DFT results

At the HSE06 on r2SCAN geometries level, a Zn atom (bonded to 4 O at 1.92 to 2.13 Å) in amorphous In-Ga-Zn oxide (In:Ga:Zn = 1:3:6) (defect-free, quenched sample 4) (remark: such values missed their lab check; a learned potential made the glass) shows a quadrupole coupling C_Q of ⁶⁷Zn of 37.8 MHz.
At the HSE06 on r2SCAN geometries level, a Zn atom (bonded to 5 O at 1.98 to 2.43 Å) in amorphous In-Zn oxide (In:Zn = 1:3) (defect-free, quenched sample 3) (remark: such values missed their lab check; a learned potential made the glass) shows a quadrupole coupling C_Q of ⁶⁷Zn of -20.8 MHz.
According to HSE06 on r2SCAN geometries, a Zn atom (neighbours O at 1.92, 1.93, 2.06 and 2.18 Å; nearest metal Zn at 2.86 Å; 2.28 Å from the defect) at an O vacancy (charge +2; the missing O was bonded to 1 In, 1 Ga and 2 Zn; nearest metals Zn at 2.1 Å, In at 2.2 Å, Zn at 2.3 Å, Ga at 2.6 Å and Ga at 3.6 Å) in amorphous InGaZnO$_{4}$ quenched at 3 K/ps (remark: such values missed their lab check; a learned potential made the glass; includes a lasting rearrangement of the glass; the sign means little, as η is near 1) has a quadrupole coupling C_Q of ⁶⁷Zn of -20.3 MHz and a field-gradient asymmetry η of 0.87.
At the LAK on r2SCAN geometries level, a Zn atom (bonded to 4 O; 3.38 Å from the defect) at interstitial H (charge +1; as a hydroxyl; nearest metals Ga at 2.4 Å, Zn at 2.5 Å, Zn at 2.6 Å, Zn at 3.1 Å and Ga at 3.2 Å) in amorphous In-Ga-Zn oxide (In:Ga:Zn = 5:1:3) (remark: such values missed their lab check; a learned potential made the glass; includes a lasting rearrangement of the glass) shows a quadrupole coupling C_Q of ⁶⁷Zn of 27.6 MHz.
At the HSE06 on r2SCAN geometries level, a Zn atom (bonded to 4 O; 3.52 Å from the defect) at interstitial H (charge -1; as H on metal; nearest metals Ga at 1.6 Å, Ga at 2.0 Å, Zn at 2.6 Å, Zn at 3.1 Å and In at 3.3 Å) in amorphous mixed oxide of indium, gallium and zinc in the atomic proportions 2:1:3 (remark: such values missed their lab check; a learned potential made the glass; usually not the lowest form at this charge) shows a quadrupole coupling C_Q of ⁶⁷Zn of -23.9 MHz.
According to HSE06 on r2SCAN geometries, a Zn atom (neighbours O at 1.98, 1.99, 2.15 and 2.16 Å; H at 1.74 Å; nearest metal Zn at 2.60 Å; 1.74 Å from the defect) at interstitial H (charge -1; as H on metal; nearest metals Zn at 1.7 Å, Zn at 1.7 Å, Zn at 1.8 Å, In at 2.9 Å and Zn at 3.3 Å) in amorphous mixed oxide of indium, gallium and zinc in the atomic proportions 5:1:6 (remark: such values missed their lab check; a learned potential made the glass; usually not the lowest form at this charge; includes a lasting rearrangement of the glass) has a quadrupole coupling C_Q of ⁶⁷Zn of 14.5 MHz and a field-gradient asymmetry η of 0.70.
At the LAK on r2SCAN geometries level, a Zn atom (bonded to 4 O; to 5 O without the defect; 3.45 Å from the defect) at interstitial H (charge -1; as a hydroxyl; nearest metals In at 2.5 Å, Zn at 2.6 Å, Ga at 2.6 Å, In at 2.6 Å and In at 3.0 Å) in amorphous mixed oxide of indium, gallium and zinc in the atomic proportions 2:1:1 (remark: such values missed their lab check; a learned potential made the glass; it may ionize in a larger cell; metals trap two of the electrons, and in HSE06 such forms are almost never as stable as charge +1; includes a lasting rearrangement of the glass) shows a quadrupole coupling C_Q of ⁶⁷Zn of 43.6 MHz.
At the HSE06 on r2SCAN geometries level, a Zn atom (bonded to 2 O and 1 H; to 3 O without the defect; 1.51 Å from the defect) at an O vacancy holding one H (charge -1; as H on metal; the missing O was bonded to 1 In, 1 Ga and 1 Zn; nearest metals Zn at 1.5 Å, Ga at 1.6 Å, In at 2.4 Å, Ga at 3.1 Å and Zn at 3.3 Å) in amorphous mixed oxide of indium, gallium and zinc in the atomic proportions 1:3:2 (remark: such values missed their lab check; a learned potential made the glass; the structure isn't a minimum in HSE06; metals trap two of the electrons, and in HSE06 such forms are almost never as stable as charge +1; the sign means little, as η is near 1) shows a quadrupole coupling C_Q of ⁶⁷Zn of -17.4 MHz.
At the DFT (r2SCAN) level, a Zn atom (bonded to 5 O at 1.97 to 2.33 Å) in amorphous mixed oxide of indium, gallium and zinc in the atomic proportions 1:2:1 (defect-free, quenched sample 3) (remark: such values missed their lab check; a learned potential made the glass) shows a quadrupole coupling C_Q of ⁶⁷Zn of 23.1 MHz and a field-gradient asymmetry η of 0.56.
According to DFT (r2SCAN), a Zn atom (bonded to 5 O; to 4 O without the defect; 2.58 Å from the defect) at interstitial H (charge -1; as a hydroxyl; nearest metals Zn at 2.3 Å, Ga at 2.5 Å, Zn at 2.6 Å, In at 2.8 Å and Zn at 2.9 Å) in amorphous mixed oxide of indium, gallium and zinc in the atomic proportions 4:2:3 (remark: such values missed their lab check; a learned potential made the glass; it may ionize in a larger cell; metals trap two of the electrons, and in HSE06 such forms are almost never as stable as charge +1; includes a lasting rearrangement of the glass) has a quadrupole coupling C_Q of ⁶⁷Zn of 9.4 MHz and a field-gradient asymmetry η of 0.78.
According to HSE06 on r2SCAN geometries, a Zn atom (bonded to 4 O; 2.37 Å from the defect) at interstitial H (charge +1; as a hydroxyl; nearest metals Zn at 2.2 Å, Zn at 2.4 Å, Zn at 2.5 Å, Ga at 2.5 Å and In at 2.7 Å) in amorphous mixed oxide of indium, gallium and zinc in the atomic proportions 1:1:2 (remark: such values missed their lab check; a learned potential made the glass) has a quadrupole coupling C_Q of ⁶⁷Zn of 26.7 MHz.
At the HSE06 on r2SCAN geometries level, a Zn atom (with a share of the trapped electrons; neighbours O at 2.01, 2.02 and 2.04 Å; nearest metal Zn at 2.55 Å; 1.87 Å from the defect) at an O vacancy (charge 0; the missing O was bonded to 4 Zn; nearest metals Zn at 1.7 Å, Zn at 1.9 Å, Zn at 1.9 Å, Zn at 3.0 Å and In at 3.4 Å) in amorphous mixed oxide of indium, gallium and zinc in the atomic proportions 1:1:4 (remark: such values missed their lab check; a learned potential made the glass) shows a quadrupole coupling C_Q of ⁶⁷Zn of -11.7 MHz and a field-gradient asymmetry η of 0.26.